{"compound": "Li2UPuBr8", "space_group": "P2/m", "method": "HSE06", "largest sphere-integrated Pu moment magnitude [μB]": 4.79, "largest sphere-integrated U moment magnitude [μB]": 2.76}